{"formula": "ordered Sn0.375Si0.625", "sg": "P1", "case": "Si_{Sn}^{0} (next to 2 Si and 2 Sn), 32-atom cell", "xc": "DFT (PBEsol)", "average outward displacement of the defect's nearest neighbors [angstrom]": -0.182, "largest displacement magnitude among host-lattice atoms [angstrom]": 0.192}
{"formula": "Al7As4Sb3", "sg": "R3m", "xc": "DFT (PBEsol)", "lattice parameter a [angstrom]": 4.164, "lattice parameter c [angstrom]": 71.54}
{"formula": "YAlO3", "sg": "R-3c", "xc": "DFT (PBE)", "crystal density [g/cc]": 5.254, "average nearest-neighbor distance [angstrom]": 1.975, "lattice parameter a [angstrom]": 5.305, "lattice parameter c [angstrom]": 12.75, "mean interatomic distance between yttrium and its 12 nearest neighbouring atoms [angstrom]": 2.652, "expt.": "YAlO3 (perovskite, Pnma): density 5.35 g/cm³ (from unit-cell volume)"}
{"formula": "VNb2CN2", "sg": "I4/mmm", "xc": "r2SCAN meta-GGA", "lattice parameter a [angstrom]": 3.061, "lattice parameter c [angstrom]": 13.33, "crystal density [g/cc]": 7.361, "average nearest-neighbor distance [angstrom]": 2.097, "shortest interatomic distance d_min [angstrom]": 2.023}
{"formula": "δ′-dititanium nitride(110) surface", "case": "7.3 Å film", "xc": "vdW-DF-cx", "remark": "doubtful: it includes the strain energy of another functional's geometry", "surface formation energy [J m⁻²]": 3.1}
{"formula": "LiNaSeS", "sg": "P3m1", "xc": "SCAN", "remark": "doubtful: it includes the strain energy of another functional's geometry", "E_form [eV/atom]": -1.0}
{"formula": "ordered Ge0.5Si0.5O2(110) surface", "sg": "C2221", "case": "10.0 Å film", "xc": "DFT (PBE)", "calculated energy gap [eV]": 3.6}
{"formula": "Ta2ZrC3(001) surface", "sg": "Immm", "case": "4.8 Å film", "xc": "r2SCAN meta-GGA", "E_vac − EF [eV]": 4.3}
{"formula": "MoNb(100) surface", "sg": "Cmmm", "case": "9.7 Å film", "xc": "DFT (PBE)", "average nearest-neighbor distance [angstrom]": 2.706, "film thickness t from the outermost nuclear positions [angstrom]": 7.988, "shortest interatomic distance d_min [angstrom]": 2.644}
{"formula": "Ni3In2Sb2", "sg": "C2/m", "xc": "DFT (PBE)", "E_form [eV/atom]": -0.2}
{"formula": "1T-titanium diselenide", "sg": "P-3m1", "case": "two-dimensional (2D) nanosheet, 4 layers", "xc": "optB88-vdW", "cleavage energy Ecl [J m⁻²]": 0.4}
{"formula": "Pb2Ag5O6", "sg": "P-31m", "case": "Au_{Ag} (3-fold site), 1 in 10", "xc": "LAK", "remark": "doubtful: it includes the strain energy of another functional's geometry", "substitution energy [eV]": 0.9}